gas-phase reaction TaCl4(hmds) → TaCl4 + hmds, hmds: bis(trimethylsilyl)amido by a collision-limit estimate on r²SCAN-D4//PBE0-D3(BJ) (remark: not checked against measurements) → log10 of an upper bound on the high-pressure rate constant in s⁻¹ (200 °C) -16.8, log10 of an upper bound on the high-pressure rate constant in s⁻¹ (300 °C) -10.1, log10 of an upper bound on the high-pressure rate constant in s⁻¹ (400 °C) -5.4
C49 ZrSi2, r2SCAN-relaxed structure, c < a < b by r²SCAN → product ρλ of resistivity and mean free path (constant mean free path, along a) 22.1 ×10⁻¹⁶ Ω m², product ρλ of resistivity and mean free path (constant mean free path, along b) 41.1 ×10⁻¹⁶ Ω m², product ρλ of resistivity and mean free path (constant mean free path, along c) 18.3 ×10⁻¹⁶ Ω m², product ρλ of resistivity and mean free path (constant mean free path, from the conductivity's mean over directions) 24.1 ×10⁻¹⁶ Ω m²